ZnSiN<sub>2</sub> (zinc silicon nitride) (R3m), (10-10) in-plane biaxial strain of -3%; PET-OMAD-S (machine-learned potential); ΔE vs. the undeformed cell 20.89 meV per atom; average in-plane stress (tensile positive) -10.96 GPa
ZrCl, sheet, -0.8% biaxial strain in its plane; DFT (PBEsol); density of states within about 0.2 eV of the Fermi energy 0.274 states/eV per atom; ΔE vs. the undeformed cell 1.328 meV per atom; avg. in-plane σ<sub>2D</sub> (tension > 0) -1.134 N/m
ordered PtGe<sub>0.5</sub>Si<sub>0.5</sub> (Pmn2<sub>1</sub>), (010) in-plane biaxial strain of -0.75%; PET-MAD-S 1.6 (machine-learned potential); ΔE vs. the undeformed cell 1.000 meV per atom; average in-plane stress (tensile positive) -1.425 GPa
NiCu3 (P4/mmm); PET-OMat-S (machine-learned potential); ΔH<sub>f</sub> 0.0 eV/atom
Ag<sub>6</sub>MgCl<sub>8</sub> (Fm-3m); GFN1-xTB (tight binding); atomic volume 22 Å³ per atom
NbTi<sub>2</sub>Ge<sub>6</sub> (C222), (010) in-plane biaxial strain of -1%; DFT (r2SCAN); density of states within about 0.2 eV of the Fermi energy 0.313 states/eV per atom; ΔE vs. the undeformed cell 3.666 meV per atom; average in-plane stress (tensile positive) -3.607 GPa
θ-Ni2Si (P63/mmc); DFT (r2SCAN) (remark: doubtful: it includes the strain energy of another functional's geometry); ΔH<sub>f</sub> -0.5 eV/atom [observed: Ni2Si (orthorhombic, Pnma): formation enthalpy = -34.1 kcal/mol (298 K)]
LiAgGa2O4 (P3m1), -1.2% uniaxial strain along [0001]; PET-OMAD-S+D3(BJ) (machine-learned potential); atomic volume 12 Å³ per atom